DFT results

## Na2TiTeO6 [R-3]
PBEsol results
incompressibility: 151 GPa

## Ru2NiCu5 [P3m1]
r²SCAN results
incompressibility: 201 GPa

## Ga5AlN5As [P3]
PBEsol results
incompressibility: 157 GPa

## CsRbPtC2 [P3m1]
PBEsol results
incompressibility: 39 GPa

## CrCo3 [I4/mmm]
MEAM (force field) results
incompressibility: 194 GPa

## Cr4AlTe8 [F-43m]
PBEsol results
incompressibility: 40 GPa

## TiCu2 [P6/mmm]
EAM (force field) results
incompressibility: 103 GPa

## LaY3Ni4O10 [Pm]
PET-MAD-S 1.6 (machine-learned potential) results
incompressibility: 154 GPa

## Zr4NiBi2 [I4/mcm]
PBEsol results
incompressibility: 87 GPa

## MgZrSb [P4/nmm]
SOGGA results
incompressibility: 77 GPa

## ordered Zn0.5Hg0.5Ba2CuO4 [I4/mmm]
MACE-MPA-0 (machine-learned potential) results
incompressibility: 62 GPa

## MgBeZn2O4 [I-42m]
SevenNet-l3i5 (machine-learned potential) results
incompressibility: 142 GPa